Calculated properties

[r2SCAN+rVV10 on rev-vdW-DF2 geometries] pristine (0001) face of the α polymorph of Al₂O₃, ordered monolayer of the carboxylic acid C13H10O2 (R-COOH → RCOO* + H*, R = biphenyl-4-yl, H* on a surface anion), areal density 3.41 nm⁻², 2-molecule supercell (remark: not checked against measurements): grafting energy per molecule from the vapour onto the ungrafted surface (favourable when negative) = -3.05 eV
[DD-RSH-CAM] rutile tin(IV) oxide, gallium substitutional on tin (Ga_Sn) (remark: the host's gap may be too wide; this method missed its lab check): (0/-1) acceptor level above the valence band = 1.97 eV, (0/-1) acceptor level below the conduction band = 2.17 eV